Computed values

We ran PET-MAD-S 1.6 (machine-learned potential) on monoclinic HfSi<sub>2</sub>V [P2<sub>1</sub>/m] (remark: without LO-TO splitting) and found that its highest phonon wavenumber at q = 0 (without LO–TO splitting) is 456 cm^-1.
We ran MACE-MPA-0+D3(BJ) (machine-learned potential) on trigonal Cd<sub>3</sub>Hg<sub>3</sub>SSe<sub>5</sub> [P3m1] (remark: without LO-TO splitting) and found that its highest phonon wavenumber at q = 0 (without LO–TO splitting) is 252 cm^-1.
When trigonal CdO<sub>2</sub>Zn [P3m1] (+4.5% biaxial strain parallel to (0001), zero out-of-plane strain) is calculated with PET-MAD-S 1.6 (machine-learned potential) (remark: without LO-TO splitting), the highest phonon wavenumber at q = 0 (without LO–TO splitting) is 483 cm^-1.
We ran optB88-vdW on a 2D slab of GeSb<sub>2</sub>SeTe<sub>3</sub> (strained +4% along both in-plane axes) (remark: without LO-TO splitting) and found that its highest phonon wavenumber at q = 0 (without LO–TO splitting) is 158 cm^-1.
We ran DFT (LDA) on trigonal Cd<sub>6</sub>S<sub>3</sub>Se<sub>2</sub>Te [P31m] (remark: without LO-TO splitting) and found that its highest phonon wavenumber at q = 0 (without LO–TO splitting) is 275 cm^-1.
When a sheet of AlI3 is calculated with DFT-r2SCAN (remark: without LO-TO splitting), the highest phonon wavenumber at q = 0 (without LO–TO splitting) is 334 cm^-1.
When a 2D slab of SeSnTe is calculated with DFT-r2SCAN (remark: without LO-TO splitting), the highest phonon wavenumber at q = 0 (without LO–TO splitting) is 226 cm^-1.
When HgZnSe2 [R3m] is calculated with PBEsol+D3(BJ) (remark: without LO-TO splitting), the highest phonon wavenumber at q = 0 (without LO–TO splitting) is 234 cm^-1.